Calculated properties

formula  symmetry  system  theory  remark  result
Cu6Ga2Ta3Ti  Cm, #8  -  vdW-DF-C09  doubtful: it includes the strain energy of another functional's geometry  energy of mixing from Ti2Cu3Ga and Ta2Cu3Ga in the Cmmm structure 9.670 meV/atom
Fe3Al  I4/mmm  (100) surface, 10.0 Å film  r2SCAN meta-GGA  -  net magnetic moment 1.83 μB per atom
AsLaORh  P4/nmm, #129  -  MACE-MPA-0 (machine-learned potential)  -  volume 18.0 Å³ per atom
Ru2Co7Cu7  P3m1  -  r2SCAN meta-GGA  -  density of states within about 0.4 eV of the Fermi level 0.635 states/eV per atom; spin polarisation near the Fermi level -36.76 %; largest spin moment on one atom 1.940 μB
AuLa2Ni2  Cmmm, #65  -  DFT (PBEsol)  -  bulk modulus 86 GPa
Mn3Si4  I4/mmm, #139  -  DFT (PBEsol)  -  net magnetic moment 0.00 μB per atom
HgZnTe2  P3m1  Cl substituting for Te (next to 4 Hg), 1 in 16  DFT-LDA  -  substitution energy 0.02 eV
Cd3MgS3Se(010)  Cm, #8  8.3 Å thick layer  DFT (PBEsol)  -  computed band gap 1.93 eV
BCo2LaP  I4mm, #107  -  r2SCAN meta-GGA  -  lattice constant a 3.645 Å; lattice constant c 10.90 Å
LaMg6Y  P4/mmm, #123  -  vdW-DF-cx  doubtful: it includes the strain energy of another functional's geometry  formation energy -0.10 eV per atom
GaIn3P2Sb2(11-20)  R3m, #160  8.6 Å thick layer  r2SCAN+D3(BJ)-ATM  -  surface energy 0.61 J/m²
Ge2Hf2NbTa(100)  Immm, #71  3.8 Å thick layer  HSE03  doubtful: it includes the strain energy of another functional's geometry  surface energy 2.43 J/m²